Calculated properties

Within r²SCAN, the O-decorated V_N near the interface between SiO2 and the polar GaN surfaces (5.9 Å into the GaN from interface 2, the N face, (000-1), of GaN against SiO2) (remark: one site in one model; not checked against measurements) is found to have a reaction energy ΔE of passivation by atom exchange with O2 molecules, for a Fermi level in the middle of the GaN band gap (ΔE < 0 if exothermic) of -5.38 eV and a passivation reaction energy (negative if exothermic) from H2O, releasing H2 (Fermi level at mid-gap of GaN) of -2.89 eV.

The band of the antisymmetric Hf-N stretch of N bonded to two C and Hf (mixed with the rock of CH3 bonded to N; one mode per cell) at the reacting site after the step N-H* + Hf(NMe2)4 → N-Hf(NMe2)3* + HNMe2 on β-Si3N4(10-10) with 4.5 NH2/nm² and 4.5 NH/nm² (1.3 nm² cell) was studied in GGA-PBEsol (remark: not checked against measurements; the product may have lower forms; less sure, as it couples to atoms that were held; rough, from few k-points), where its absolute IR intensity A per cell (E ∥ surface, both directions summed) equals 28 km/mol.

Within r²SCAN, a Ga atom (bonded to 4 O; 3.72 Å from the defect) at an O vacancy holding one H (charge -1; as H on metal; the missing O was bonded to 1 In, 1 Ga and 2 Zn; nearest metals Ga at 1.8 Å, Zn at 2.1 Å, In at 2.4 Å, Zn at 2.7 Å and Ga at 3.2 Å) in amorphous indium gallium zinc oxide with an atomic ratio of In:Ga:Zn = 3:2:1 (remark: not checked against measurements; a learned potential made the glass; it may ionize in a larger cell; metals trap two of the electrons, and in HSE06 such forms are almost never as stable as charge +1; without the cell's charged background, about 0.2 eV higher per unit of positive charge; with the core hole its sign may differ) is found to have a Ga 1s binding energy shift in the initial-state approximation, relative to the Ga mean in the pristine film of 0.32 eV and a defect-induced initial-state shift in the Ga 1s binding energy of the same atom of 0.05 eV.

The etch step (*Si)GeCl3 + Cl2(g) → *SiCl + GeCl4(g) (Cl2 breaking the last Ge-Si back bond; once the site has reacted with 2 Cl2) on (100)-oriented Si0.5Ge0.5 with a 2×1 surface whose dimer atoms each carry one Cl (at the Ge that starts bonded to Cl at 2.18, Cl at 2.18, Cl at 2.19, Cl at 2.77 and Si at 2.53 Å, whose 2.53 Å bond breaks, 1.22 nm² cell) was studied in r2SCAN+rVV10 (remark: includes the strain of a crowded layer; its k-points omit Γ, so the gap may be too wide; one random arrangement of the alloy), where its vacuum-aligned HOMO level of the starting slab equals -6.57 eV and its vacuum-aligned LUMO level of the starting slab equals -5.03 eV.

BAs (F-43m, No. 216) (under a constant hydrostatic tension of 2 GPa, in tension along [111], other stresses relaxed, stress and strain counted from the hydrostatic state) was studied in r²SCAN, where its Cauchy stress at 14.1% tensile strain equals 26.0 GPa, its Cauchy stress at 15% tensile strain equals 25.9 GPa, its Cauchy stress at 16.2% tensile strain equals 25.1 GPa and its Cauchy stress at 17.5% tensile strain equals 23.3 GPa.

Within HSE06-D3(BJ)//r2SCAN+rVV10, the etch step (*Si)(*SiH)2Si• + CH3Cl(g) → (*Si)(*SiH)2SiCl + CH3(g) (the dangling bond taking Cl from CH3Cl) on slab of Si(110) whose top-layer atoms are each capped with one H (1.25 nm² cell) (remark: its k-points omit Γ, so the gap may be too wide) is found to have a computed HOMO–LUMO gap of the thin slab before the step, including surface states of 1.57 eV, a vacuum-aligned HOMO level of the starting slab of -5.28 eV, a vacuum-aligned LUMO level of the starting slab of -3.71 eV, a computed thin-slab band gap including surface states at the transition state of 1.42 eV, a computed thin-slab band gap including surface states after the reaction step and removal of any gaseous product of 2.52 eV and a top of the slab's occupied states relative to vacuum at the end of the step, with any evolved gas removed of -5.72 eV.

Within ωB97M-V//ωB97X-D3(BJ), the gas-phase dissociation HfCl2(NMe2)2⁺ → HfCl2(NMe2) + NMe2⁺ (rearranged) (remark: not checked against measurements) is found to have a reaction energy for dissociation at 0 K of 2.01 eV.

the gas-phase silylation SiH(N(CH3)2)3 + Si2H6 → CH3N(CH3)SiH(SiH3)N(CH3)CH3 + SiH3N(CH3)2 was studied in ωB97X-D3(BJ), where its Si-Si distance (new bond in the first product) equals 2.34 Å, its Si-Si Mayer bond order (new bond in the first product) equals 0.93, its net atomic charge on the first product's reaction-site Si from Hirshfeld population analysis equals 0.31 e, its Si-N bond length in the second product (bond formed by the reaction) equals 1.72 Å, its Si-N Mayer BO (bond formed, product 2) equals 1.11 and its q(Si) (Hirshfeld, second product) equals 0.34 e.

Cl occupying the oxygen site in amorphous 1:3:2 In-Ga-Zn oxide (at an O site originally bonded to Ga at 1.79 Å, Zn at 1.94 Å, Zn at 2.10 Å, In at 2.41 Å) was studied in HSE06 (relaxed in HSE06) (remark: a learned potential made the glass; not checked against measurements; one site in one model; includes a lasting rearrangement of the glass), where its Fermi level, counted upwards from the conduction band minimum, at which the ion takes two electrons and parts into a neutral O vacancy and a distant ion (charge +1) equals -0.35 eV.

A Re interstitial defect (Re_i) in Ta4N5 (I4/m, No. 87) was studied in optB86b-vdW on r2SCAN geometries (remark: not checked against measurements), where its E_sol(Re) vs. bulk Re equals 3.40 eV.

Within HSE06 (relaxed in HSE06), interstitial H in a non-crystalline In-Sn-Zn mixed oxide (In:Sn:Zn = 1:1:1 by moles of metal) (150-atom sample no. 2) (remark: a learned potential made the glass; the activation energy is too high, to judge by measurements on In-Ga-Zn oxides) is found to have a percolation threshold energy for long-range hopping above the most stable site, charge state +1 of 1.50 eV.

Within LDA, HfO2:Mg (6.25 cat%) in the monoclinic P21/c phase with compensating V_O on 3.12% of sites (clamped to the polar phase's (001) plane at -2% biaxial strain, in its own lowest orientation, one quasi-random Hf30Mg2O62 cell) (remark: not checked against measurements) is found to have a computed electronic band gap (counting any defect levels) of 3.80 eV.

*HCOOH → *COOH + *H on CO*-precovered Ru(10-15), 8.9 CO* nm⁻² (1.35 nm² cell) was studied in harmonic transition-state theory on RPBE//rev-vdW-DF2 (remark: the layer rearranges into a higher form than its reference, and a lower one may exist; the barrier may be too high, as the path starts above the reactants' lowest state; the search may have missed a lower arrangement of the layer), where its log10 of the reverse rate coefficient in s⁻¹ per surface site at 300 °C, for unit coverages of the reacting species equals 6.9.

subsurface S interstitial at the Al-terminated Al3Ta(110) surface (1.4 S atoms/nm², most stable site 2.15 to 5 Å deep) was studied in rev-vdW-DF2 (remark: metastable, as a structure with a displaced host atom lies over 1 eV lower), where its S local vibrational mode (LVM) frequency, lowest of three, host frozen equals 308 cm-1, its S vib. freq. (fixed host, 2nd highest of 3 modes) equals 452 cm-1 and its highest of the three S normal-mode frequencies in a rigid host equals 485 cm-1.

An O atom (neighbours Ga at 1.82 Å (which has 4 O), Ga at 1.83 Å (4 O), Ga at 2.18 Å (5 O); 2.43 Å from the defect) at an O vacancy (charge +2; the missing O was bonded to 3 Ga; nearest metals Ga at 1.9 Å, Ga at 2.1 Å, Ga at 2.4 Å, Ga at 3.5 Å and Ga at 3.5 Å) in Ga2O3 (amorphous) was studied in r2SCAN ΔSCF (remark: not checked against measurements; a learned potential made the glass; without the cell's charged background, about 0.2 eV higher per unit of positive charge), where its O 1s core-level binding energy shift relative to the O average in the defect-free film equals 0.00 eV.

Within r2SCAN ΔSCF on HSE06 geometries, an N atom (bonded to 1 H at 1.01 Å, 1 P at 1.70 Å and 1 Si at 1.73 Å; bonded to the added P; 0.5 Å into the amorphous Si3N4 from the interface) at a Si dangling bond (backed by three N) with P in place of the Si (charge 0; 2.1 Å into the amorphous Si3N4 from the interface) in a stack of SiO2 on the Si3N4 substrate (remark: atoms' shifts narrowly missed their lab check; one small model of the interface) is found to have a N 1s core-level shift relative to the same atom in the defect-free structure of 0.23 eV.

monoclinic P21/c ZrO2 co-doped with Si (3.12%) and Ce (3.12%) on the cation sublattice (stress-free, one quasi-random Zr30SiCeO64 cell) was studied in r2SCAN+rVV10, where its effective coordination number of oxygen equals 3.2 and its average bond length of O equals 2.113 Å.

Within r2SCAN+rVV10, ethanol on the clean Nb(110) surface (coverage 0.81 per nm², intact) (remark: at best metastable, as a reacted form is lower in r2SCAN+rVV10) is found to have a deformation energy of the surface of 0.09 eV, a ΔE_def of the adsorbate of 0.07 eV, an interaction term of the adsorption energy, with adsorbate and surface in their deformed geometries of -1.32 eV and an E_ads,nl (nonlocal dispersion part of the adsorption energy) of -0.29 eV.

A Cd interstitial defect (Cd_i) in WC (P-6m2, No. 187) was studied in RPBE on r2SCAN geometries (remark: not checked against measurements; it pushes an atom of C off its site), where its E_sol(Cd) vs. bulk Cd equals 14.34 eV.

An O atom (bonded to 1 In and 2 Zn; 3.72 Å from the defect) at an O vacancy holding one H (charge +1; as H on metal; the missing O was bonded to 2 In and 2 Zn; nearest metals Zn at 1.9 Å, In at 2.1 Å, In at 2.2 Å, Zn at 2.7 Å and Zn at 3.4 Å) in indium zinc oxide (amorphous, 1 In per 2 Zn) was studied in r²SCAN (remark: not checked against measurements; a learned potential made the glass; includes a lasting rearrangement of the glass; without the cell's charged background, about 0.2 eV higher per unit of positive charge; with the core hole its sign may differ), where its O 1s binding energy shift in the initial-state approximation, relative to the O mean in the pristine film equals -0.38 eV and its defect-induced initial-state shift in the O 1s binding energy of the same atom equals -0.07 eV.

Within PBE0-D3(BJ)/SMD//B3LYP-D4, acid hydrolysis of the Si–N bond in the silicon nitride cluster model Si(NH2)2(OH)-NHSiH3 by H3O⁺ in aqueous solution (6 further explicit waters, etchant at 1 mol/L, associative path) (remark: this method missed its lab check) is found to have a Gibbs free energy of association of the separated reactants into the reactant complex at 25 °C of -24.7 kJ mol⁻¹, a Gibbs energy of activation Δ‡G for TS1 measured from the isolated reactants (formation of the Si-O bond, 25 °C) of 2.0 kJ mol⁻¹, a ΔG(INT1, adduct) at 25 °C relative to separated reactants of -22.3 kJ mol⁻¹, a ΔG(TS2, 2 H transfers) vs. separated reactants at 25 °C of -16.1 kJ mol⁻¹, a Gibbs energy ΔG of the 2nd intermediate (addition complex) relative to the infinitely separated reactants at 25 °C of -21.4 kJ mol⁻¹ and a Gibbs energy ΔG at 25 °C of the third intermediate (an adduct) referenced to infinitely separated reactants of -70.4 kJ mol⁻¹.

The reaction Se-Se + CH3OH → Se-OCH3 + H-Se of one molecule with one Se-Se bond in amorphous phase of GeSe2 (at the bond with the lowest transition state found) was studied in r2SCAN+rVV10 (remark: barely checked against measurements; a learned potential made the glass; probably about 0.2 eV too low, to judge by coupled cluster on molecules; a higher saddle may lie on the way), where its ΔE‡ relative to the molecule's lowest minimum beside the bond equals 1.69 eV.

A Zn atom (bonded to 4 O; 3.63 Å from the defect) at an O vacancy (charge 0; the missing O was bonded to 3 Ga; nearest metals Ga at 1.6 Å, Ga at 1.7 Å, Zn at 3.4 Å, Zn at 3.4 Å and Ga at 3.5 Å) in gallium zinc oxide (amorphous, 2 Ga per 1 Zn) was studied in r²SCAN (remark: such values missed their lab check; a learned potential made the glass; includes a lasting rearrangement of the glass), where its electric quadrupole interaction constant C_Q(⁶⁷Zn) equals 18.9 MHz and its quadrupolar asymmetry parameter η_Q equals 0.48.

Within rev-vdW-DF2//r2SCAN+rVV10, the reaction Fe* + 2 HCl(g) + TMEDA(g) → FeCl2(TMEDA)(g) + H2(g) (TMEDA = tetramethylethylenediamine) at the added Fe atom (originally bonded to 4 Fe) on Fe(110) + adatom (1.44 nm² cell) (remark: not checked against measurements) is found to have an overall reaction energy, normalised to the number of atoms removed of -1.86 eV.

Within LAK on r2SCAN+rVV10 geometries, 2H-MoTe2 (P63/mmc) with Nb on 4.17% of the Mo sites (5.4×10²⁰ cm⁻³) (bulk layered crystal, periodic array of neutral dopants, at the undoped r2SCAN+rVV10 lattice, no spin-orbit coupling) (remark: not checked against measurements) is found to have a doping-induced valence band edge shift (aligned at the host cores) of 0.050 eV, a spectral weight retained by the valence band edge of 97 %, a Nb character at the top of the valence band of 3.1 %, an energy shift of the bottom of the conduction band on doping, with the cores of the host atoms lined up of 0.025 eV, a CBM spectral weight of 98 % and a percentage contribution of niobium to the conduction band minimum (CBM) of 1.0 %.

Within r2SCAN on HSE06 geometries, Sc at the Zr position (Sc_Zr) in baddeleyite (ZrO2) (charge +1, spin 1, about C1 symmetry, nucleus: Sc with 7 O at 2.10 to 2.22 Å, part of the defect, 2.16 Å from the atom with the most spin) (remark: a lower, rearranged state exists) is found to have an integrated spin magnetization in the atom's Voronoi volume of -0.018 electrons.

Within PBEsol on r2SCAN+rVV10 geometries, a vacuum-separated ZrO2 (-111) slab containing 6 cation layers and constructed from the monoclinic structure (space group P21/c) (2×1 cell, bare, doped with 2 Al for Zr and 1 O vacancy per 89 Å² cell, dopants in the second cation layer) (remark: not checked against measurements) is found to have a solution energy E_sol with respect to α-alumina and monoclinic ZrO2 of 1.315 eV per Al and a change in vacuum-level offset upon doping (face nearer the dopants minus far face) of -0.20 eV.

Mo substituting for Al at the Σ5 (310)[001] symmetric tilt grain boundary in L12 Al3Sc (one solute atom per 1.06 nm²) was studied in RPBE (remark: not checked against measurements), where its minimum segregation energy over all sites, relative to a substitutional site in bulk Al3Sc (negative if bound) equals -1.38 eV.

Within r2SCAN on HSE06 geometries, S on P's site next to a vacancy of In in zinc-blende InP (F-43m) (charge 0, spin 1, about Cs symmetry, nucleus: S with 3 In at 2.54 to 2.55 Å, part of the defect, 4.33 Å from the atom with the most spin) (remark: the ground state is unsure; the isotropic part lacks core polarization) is found to have an A_iso(³³S) of 0.77 MHz and a ³³S anisotropic hf interaction constant b (A_parallel = a_iso + 2b) of 0.36 MHz.

Within BEEF-vdW on rescaled rev-vdW-DF2 geometries, Sc substituting for one Pd atom at a depth of 2.3 Å in Pd(111) (remark: the same calculation in rev-vdW-DF2 missed its lab check on pure metals) is found to have a substitution energy of Sc for Pd relative to bulk Sc and bulk Pd of -4.01 eV and an energy of segregation from the corresponding site 4.5 Å deep to this site (negative if favorable) of -0.26 eV.

the reaction WBr5* + AlH2* → WBr4* + AlH2Br* on W(110) was studied in harmonic transition-state theory on RPBE//rev-vdW-DF2 (remark: the path may rise further; a much lower path may exist; only an estimate, as no saddle converged; further bonds break past the saddle), where its 200 °C forward rate constant per site at unit coverages, log10(k/s⁻¹) equals -21.0, its 300 °C forward rate constant per site at unit coverages, log10(k/s⁻¹) equals -15.0, its 400 °C forward rate constant per site at unit coverages, log10(k/s⁻¹) equals -10.9 and its log10 of the reverse rate coefficient in s⁻¹ per surface site at 300 °C, for unit coverages of the reacting species equals -24.9.

A Ga atom (neighbours O at 1.82, 1.84, 1.90 and 1.95 Å; nearest metal Ga at 3.06 Å; 2.1 Å from the defect) at an O vacancy (charge +2; the missing O was bonded to 2 Ga and 1 Zn; nearest metals Zn at 2.1 Å, Ga at 2.1 Å, Ga at 2.5 Å, Ga at 3.1 Å and Ga at 3.7 Å) in amorphous Ga-Zn oxide (Ga:Zn = 1:1) was studied in HSE06 ΔSCF on r2SCAN geometries (remark: not checked against measurements; a learned potential made the glass; includes a lasting rearrangement of the glass; without the cell's charged background, about 0.2 eV higher per unit of positive charge), where its Ga 2p core-level binding energy shift relative to the Ga average in the defect-free film equals 0.72 eV.